rhombohedral SbGaF6 (R-3, No. 148) by SevenNet-l3i5 (machine-learned potential) -> lowest optical phonon at the zone centre (negative if imaginary) 91.94 cm⁻¹
Pd2CuGe (Fm-3m), on the lattice of Pd2CuSn by PBEsol -> density of states within about 0.2 eV of the Fermi level 0.575 states/eV per atom, mean Fermi velocity 6.006 10⁵ m/s
rhombohedral MnPdS2 (R-3m, No. 166) by MVS -> density of states within about 0.2 eV of the Fermi level 0.442 states/eV per atom, mean Fermi velocity 3.790 10⁵ m/s, spin polarisation near the Fermi level 17.93 %, largest spin moment on one atom 3.153 μB
rhombohedral COSe (R3m, No. 160) by r2SCAN+D3(BJ) -> volume 23 Å³ per atom
tetragonal scheelite lutetium niobate, +2.4% biaxial strain parallel to (001), zero out-of-plane strain by r2SCAN -> mean in-plane stress, positive in tension 8.811 GPa
orthorhombic Zr2PdSi2 (Immm, No. 71) by r2SCAN -> volume 17 Å³ per atom
tetragonal Fe9Co2Pd (P4/mmm, No. 123) by r2SCAN -> lowest optical phonon at the zone centre (negative if imaginary) 130.9 cm⁻¹
cubic Ti6RhPd (Pm-3, No. 200), lattice parameters set to V6RhPd values by HSE06 -> calculated band gap 0.0 eV
trigonal ordered In0.5Ga0.5Se (P3m1, No. 156) by r2SCAN -> electron effective mass 0.13 electron masses
Ga2SnTe (I-42d) by PBE0 -> calculated band gap 1.1 eV
rhombohedral Zr6Zn7 (R-3m, No. 166) by PBEsol -> bulk modulus 113 GPa
β′-molybdenum trioxide, at 3 GPa by PBEsol (remark: doubtful) -> hole mass (harmonic mean over directions) 2.283 m_e
rhombohedral Y2ScGaO6 (R-3, No. 148) by SevenNet-l3i5+D3(BJ) (machine-learned potential) -> shear modulus (Hill average) 62.55 GPa, Young's modulus (Hill average) 162.8 GPa, elastic constant C11 302.1 GPa, elastic constant C12 141.8 GPa, elastic constant C13 59.19 GPa, elastic constant C33 178.0 GPa
orthorhombic MoPd5 (Cmmm, No. 65) by HSE06 -> density of states within about 0.2 eV of the Fermi level 0.543 states/eV per atom
rhombohedral Al3BAs4 (R3m, No. 160) by CAM-B3LYP -> calculated smallest direct gap 4.188 eV
monoclinic Ti4CoNiAl5 (Pm, No. 6), (010) in-plane biaxial strain of -1% by HISS -> volume 15 Å³ per atom
monoclinic Pd8Sn3 (C2/m, No. 12), +4.5% [100] uniaxial strain by PET-OMAD-S (machine-learned potential) -> energy relative to the unstrained cell 5.889 meV/atom, uniaxial stress, positive in tension 2.521 GPa
tetragonal VPd6In (P4/mmm, No. 123), at 5 GPa by rVV10 -> magnetic moment 0.1 μB per atom
monoclinic KrF3 (P2_1/c, No. 14), at 1.5 GPa by rVV10 (remark: without LO-TO splitting) -> highest zone-center phonon 553 cm⁻¹
tetragonal CsSrP (P4/nmm, No. 129) by mBEEF -> formation energy -0.9 eV per atom
monoclinic Cd2SnZnO4 (P2/m, No. 10), at 16 GPa by PBEsol -> reflectance at 589 nm 23.81 %, refractive index at 589 nm 2.310, extinction coefficient at 589 nm 1.083, refractive index at 193 nm 1.859, extinction coefficient at 193 nm 1.173
tetragonal neptunium (Np) (P4/nmm, No. 129), (001) in-plane biaxial strain of +1% by r2SCAN -> strain normal to the (001) plane -0.859 %
tetragonal Y12TlSn3 (P4/mmm, No. 123) by optB88-vdW -> density of states within about 0.4 eV of the Fermi level 1.286 states/eV per atom
HfPtS4 (C2/m) by vdW-DF-cx -> volume 20 Å³ per atom
Hf3S2Te4 (P3m1) by r2SCAN+D3(BJ) -> formation energy -1.3 eV per atom
monoclinic yttrium pentaphosphide (YP5) (P2_1/m, No. 11), +1% [100] uniaxial strain by r2SCAN -> volume 21 Å³ per atom
rhombohedral NaTbTe2 (R-3m, No. 166) by HSE06 -> largest spin moment on one atom 5.916 μB
monoclinic InCr5S8 (C2/m, No. 12) by MACE-MPA-0 (machine-learned potential) -> bulk modulus 49 GPa
orthorhombic Au3PO6 (Cmmm, No. 65) by PBEsol (remark: doubtful) -> density of states within about 0.2 eV of the Fermi level 0.239 states/eV per atom
Ga3Al5PAs7 (Pm), +1.6% uniaxial strain along [001], other dimensions held by HSE06 -> calculated smallest direct gap 1.869 eV, energy relative to the unstrained cell 2.569 meV/atom, uniaxial stress, positive in tension 2.345 GPa
FeWP2 (P-6m2) by HSE03 -> calculated band gap 0.0 eV
tetragonal CsRbPb2Br6 (P4/mmm, No. 123), [110]–[001] shear strain: +3.6% by DD-RSH-CAM (remark: doubtful: the k-points may have missed a band edge, or a crossing of bands) -> calculated band gap 2.9 eV